Computed values

[r²SCAN with semicore states] amorphous In-Ga-Zn-O (In:Ga:Zn = 3:1:2), O atom (bonded to 4 In at 2.07 to 2.42 Å), no defects, quench #4 (remark: such values missed their lab check; a learned potential made the glass): electric quadrupole coupling constant C_Q of the O-17 nucleus = -3.24 MHz